{"compound": "Sc2CF2", "space_group": "P-3m1", "method": "r2SCAN+rVV10", "isochoric specific heat capacity (298 K) [kJ/(kg K)]": 0.713}
{"compound": "α-Mg3Bi2", "system": "p-type conduction", "method": "r2SCAN+SOC", "remark": "The undoped crystal's own electrons and holes change the coefficient by 10 μV/K or more up to 10²⁰ per cm³ at 300 K, up to 10²⁰ at 600 K and up to 10²⁰ at 900 K, and the second set's often at heavier doping and lower temperature too. Those values, of which some even have their sign reversed, hang on the overlap, and on giving electrons and holes the same relaxation time. r2SCAN can close a real gap. HSE06 gives these bands no gap", "thermopower at 900 K for a doping level of 1e+18 cm⁻³ [uV/K]": -90, "thermopower at 900 K for a doping level of 1e+19 cm⁻³ [uV/K]": -88, "thermopower at 900 K for a doping level of 1e+20 cm⁻³ [uV/K]": -56, "thermopower at 900 K for a doping level of 1e+21 cm⁻³ [uV/K]": 66}